DFT results

W2Au10Zn3Pd [Amm2] was studied in r²SCAN, where its avg. distance from Zn to its 12 NNs equals 2.856 angstrom.
Within HSE, NiRu3Co4Si3Ge [Pm] is found to have an E_f of -0.21 eV/atom.
CdHgZn2S4 [P-42m] was studied in r²SCAN, where its length of lattice vector a equals 5.598 angstrom and its c-axis length equals 5.735 angstrom.
Within r²SCAN, CoPdPt3Ni4 [Fmm2] is found to have a magnetic moment of 0.75 μB/atom.
Within AM05, Sc6TeSe [Amm2] (remark: doubtful: it includes the strain energy of another functional's geometry) is found to have an E_f of -0.73 eV/atom.
Within GGA-PBEsol, Ga2AlAsP2 [C2] is found to have a volumetric mass density of 5.014 g/cc, an average nearest-neighbor distance ⟨d_NN⟩ of 2.504 angstrom, a length of lattice vector a of 2.792 angstrom, a lattice parameter b of 20.82 angstrom, a c-axis length of 3.721 angstrom and a β (conventional cell) of 111.8 degrees.
Within rVV10, Se_Te (next to 1 Pt and 2 Sn) in SnPtS2Te2 [Pm] (25% Se) (remark: doubtful: it relaxed to a cell whose proportions differ from the given one's by over 8%) is found to have a DOS within ~0.4 eV of E_F of 0.217 states/eV per atom.
Within HSE, a neutral Te-on-Se antisite (site 2 of 5) in Cd8Se7Te [Pm] (32-atom cell, from the pure elements) is found to have a defect formation energy of 0.39 eV.
A (100) film of Rb2CdF2Cl2 (about 9 Å thick (on the ordered crystal's own axes), with Zn for the outermost Cd) was studied in GGA-PBEsol, where its calculated minimum direct band gap equals 3.807 eV.
A (11-20) slab of TaMoN2 [P-6m2] (4.3 Å film) was studied in optB88-vdW (remark: doubtful: it includes the strain energy of another functional's geometry), where its surface energy per unit area equals 2.88 J m-2.
Cr_Ag in AgNCO [Cmcm] (25% Cr) was studied in LDA+U (remark: doubtful: the moment doesn't fit the electron count, so bands are partly filled on this k-mesh), where its cell spin magnetic moment equals 4.05 Bohr magnetons and its largest local spin magnetic moment μ_spin equals 3.805 Bohr magnetons.
Within r2SCAN+D3(BJ)-ATM, Sn_Ge in spinel Mg2GeO4 (1 in 8) is found to have a substitution energy of 0.68 eV.
Ba3ZrTa2O9 [P4/mmm] was studied in AM05, where its DOS within ~0.4 eV of E_F equals 0.191 states/eV per atom.
Ru4FeGa5 [P4/mmm] was studied in MACE-MPA-0 (machine-learned potential), where its elastic tensor component C44 equals 78.27 GPa, its ν (Hill average) equals 0.295, its longitudinal wave velocity of the polycrystalline aggregate equals 5.111 km s⁻¹, its v_t (polycrystal) equals 2.754 km s⁻¹ and its Debye temperature from elastic wave velocities equals 381.0 K.
Within GGA-PBEsol, a (11-20) slab of HfMoN2 [P-6m2] (4.4 Å film) is found to have a surface energy per unit area of 2.58 J m-2.
Within r²SCAN, InNiO3 [Pnma] is found to have a spin polarization P close to the Fermi level of 98.94 % and a largest local spin magnetic moment μ_spin of 0.969 Bohr magnetons.